First-principles data

Formula, Space group, Method, Result
Na6Be8O11, P-1, r²SCAN, 2p orbital population per O atom (occupied states) 5.1; VBM-referenced center of mass of the occupied O 2p partial DOS -2.01 eV
SrSnS3, "Pnma, no. 62", r²SCAN, 5s orbital population per Sn atom (occupied states) 1.2; VBM-referenced center of mass of the occupied Sn 5s partial DOS -7.97 eV; 5p orbital population per Sn atom (occupied states) 2.0; 3p orbital population per S atom (occupied states) 4.9; VBM-referenced center of mass of the occupied S 3p partial DOS -2.15 eV
BaBiMgF7, "P21/c, no. 14", r²SCAN, 5p orbital population per Ba atom (occupied states) 6.0; VBM-referenced center of mass of the occupied Ba 5p partial DOS -9.28 eV; 6s orbital population per Bi atom (occupied states) 1.9; VBM-referenced center of mass of the occupied Bi 6s partial DOS -6.85 eV; 6p orbital population per Bi atom (occupied states) 1.0; VBM-referenced center of mass of the occupied Bi 6p partial DOS -3.80 eV
C14H7NaO8, "P-1, no. 2", r2SCAN+rVV10, 1s orbital population per H atom (occupied states) 0.6; VBM-referenced center of mass of the occupied H 1s partial DOS -6.17 eV; 2p orbital population per C atom (occupied states) 2.5; VBM-referenced center of mass of the occupied C 2p partial DOS -5.19 eV; 2p orbital population per O atom (occupied states) 4.6; VBM-referenced center of mass of the occupied O 2p partial DOS -3.72 eV